ordered W0.25Mo0.75Ni in P-6m2, #187
functional: WC
remark: doubtful: it includes the strain energy of another functional's geometry
formation energy from the elements: 0.15 eV atom⁻¹

PbGe3 in P-6m2
functional: DFT (PBEsol)
formation energy from the elements: 0.18 eV atom⁻¹

SrAl2HfO6 in P4/mmm, #123
functional: LAK
remark: doubtful: it includes the strain energy of another functional's geometry
formation energy from the elements: -3.23 eV atom⁻¹

PbZn5STe5 in P3m1, #156
functional: DFT-LDA
formation energy from the elements: -0.27 eV atom⁻¹

La2Pd2Cd in P4/mbm, #127
functional: rSCAN
remark: doubtful: it includes the strain energy of another functional's geometry
formation energy from the elements: -0.79 eV atom⁻¹

NaTlSe2 in I-4m2, #119
functional: r2SCAN+D4
formation energy from the elements: -0.34 eV atom⁻¹

Pb4GeSe3Te2 in Cm
functional: r2SCAN meta-GGA
remark: doubtful: it includes the strain energy of another functional's geometry
formation energy from the elements: -0.49 eV atom⁻¹

NbSi4C5 in I-4m2, #119
functional: r2SCAN meta-GGA
formation energy from the elements: -0.13 eV atom⁻¹